Computed values

Boltzmann equation in the hybrid HSE06, with Cd's mass set to 24.3 run on CdZn3O4 (space group P-43m), temperature: 300, mass of: Cd, mass: 24.3 finished: mean lattice thermal conductivity at 300 K by the Boltzmann equation in HSE06, with one element's mass changed = 27.31 W/(m K), lattice thermal conductivity in its best direction at 300 K by the Boltzmann equation in HSE06, with one element's mass changed = 27.31 W/(m K), lattice thermal conductivity in its worst direction at 300 K by the Boltzmann equation in HSE06, with one element's mass changed = 27.31 W/(m K), ratio of the best direction's lattice thermal conductivity to the worst's at 300 K by the Boltzmann equation in HSE06, with one element's mass changed = 1.00, mean lattice thermal conductivity with one isotope of each element at 300 K by the Boltzmann equation in HSE06, with one element's mass changed = 28.93 W/(m K), mean width of the phonons, as a share of their frequency, at 300 K by the Boltzmann equation in HSE06, with one element's mass changed = 1.37 %
Boltzmann equation in the hybrid HSE06, with O's mass set to 32 run on VO (vanadium monoxide) (space group Pmmn, #59), temperature: 300, mass of: O, mass: 32.0 (remark: without scattering by spins) finished: mean lattice thermal conductivity at 300 K by the Boltzmann equation in HSE06, with one element's mass changed = 63.43 W/(m K), lattice thermal conductivity in its best direction at 300 K by the Boltzmann equation in HSE06, with one element's mass changed = 76.72 W/(m K), lattice thermal conductivity in its worst direction at 300 K by the Boltzmann equation in HSE06, with one element's mass changed = 52.41 W/(m K), ratio of the best direction's lattice thermal conductivity to the worst's at 300 K by the Boltzmann equation in HSE06, with one element's mass changed = 1.46, mean lattice thermal conductivity with one isotope of each element at 300 K by the Boltzmann equation in HSE06, with one element's mass changed = 63.60 W/(m K), lattice thermal conductivity along a at 300 K by the Boltzmann equation in HSE06, with one element's mass changed = 76.72 W/(m K)
Boltzmann equation in the hybrid HSE06, with Ag's mass set to 25 run on NdAgO2 (neodymium silver oxide) (space group R-3m, #166), temperature: 300, mass of: Ag, mass: 25.0 finished: mean lattice thermal conductivity at 300 K by the Boltzmann equation in HSE06, with one element's mass changed = 17.99 W/(m K), lattice thermal conductivity in its best direction at 300 K by the Boltzmann equation in HSE06, with one element's mass changed = 18.70 W/(m K), lattice thermal conductivity in its worst direction at 300 K by the Boltzmann equation in HSE06, with one element's mass changed = 17.63 W/(m K), ratio of the best direction's lattice thermal conductivity to the worst's at 300 K by the Boltzmann equation in HSE06, with one element's mass changed = 1.06, mean lattice thermal conductivity with one isotope of each element at 300 K by the Boltzmann equation in HSE06, with one element's mass changed = 18.36 W/(m K), mean width of the phonons, as a share of their frequency, at 300 K by the Boltzmann equation in HSE06, with one element's mass changed = 1.93 %
Boltzmann equation in the hybrid HSE06, with O's mass set to 40 run on aragonite-type strontium carbonate, temperature: 300, mass of: O, mass: 40.0 finished: mean lattice thermal conductivity at 300 K by the Boltzmann equation in HSE06, with one element's mass changed = 1.87 W/(m K), lattice thermal conductivity in its best direction at 300 K by the Boltzmann equation in HSE06, with one element's mass changed = 1.98 W/(m K), lattice thermal conductivity in its worst direction at 300 K by the Boltzmann equation in HSE06, with one element's mass changed = 1.75 W/(m K), ratio of the best direction's lattice thermal conductivity to the worst's at 300 K by the Boltzmann equation in HSE06, with one element's mass changed = 1.13, mean lattice thermal conductivity with one isotope of each element at 300 K by the Boltzmann equation in HSE06, with one element's mass changed = 1.93 W/(m K), mean width of the phonons, as a share of their frequency, at 300 K by the Boltzmann equation in HSE06, with one element's mass changed = 3.37 %